Simulation summary

At the AMSET without the carriers' screening of phonons (r2SCAN's bands fitted to HSE06's, with spin-orbit coupling) level, Mg6Se5S (space group C2/m, #12) shows a share of polar phonons in the pure crystal's scattering of electrons at 900 K of 99 %, a ratio of the best axis's peak power factor with electrons at 900 K by AMSET to the worst axis's at that doping of 1.1, a peak power factor with electrons at 900 K by AMSET along the best axis of 10.3 μW/(cm K²), a conductivity with 10¹⁹ electrons per cm³ at 900 K by AMSET of 24 S/cm and a mobility with 10¹⁹ electrons per cm³ at 900 K by AMSET of 15 cm²/(V s).